## hexagonal WSTe (P6₃mc)
PBE+D3(BJ) results
ε(0): 15.7

## MoWS2Se2 (P-6m2), 1 + 1 superlattice
PBE+D3(BJ) results
remark: doubtful
ε(0): 13.5

## orthorhombic ordered AlP₀.₇₅As₀.₂₅ (Amm2)
DFT-PBE results
ε(0): 10.7

## triclinic PdPtAs₄ (P-1), 1:1 superlattice
DFT-PBEsol results
remark: doubtful
ε(0): 31.0

## monoclinic Ba₂F₂IBr (P2₁/m), 2:2 superlattice
DFT-PBE results
ε(0): 11.1

## hexagonal ordered W₀.₅Mo₀.₅S₂ (P-6m2)
PBE+D3(BJ) results
ε(0): 12.3

## CaPbCl4 (R-3m), 1 + 1 superlattice
DFT-PBEsol results
ε(0): 16.7

## rhombohedral ordered AlAs₀.₅P₀.₅ (R3m), 1:1 superlattice
DFT-PBEsol results
ε(0): 11.0

## trigonal ordered Al₀.₅Ga₀.₅N (P3m1), 3:3 superlattice
DFT-PBEsol results
ε(0): 9.5

## tetragonal Ti₂Pt₂SiGe (P-4m2), 1:1 superlattice
DFT (LDA) results
remark: doubtful
ε(0): 23.4

## rhombohedral Mo₂S₂TeSe (R3m), 1:1 superlattice
PBE+D3(BJ) results
remark: doubtful
ε(0): 16.4

## marcasite FeS₂
DFT-PBEsol results
remark: doubtful
ε(0): 26.5
lab value: FeS2 (Pa-3): static permittivity = 26.31 (infrared reflectivity oscillator fit)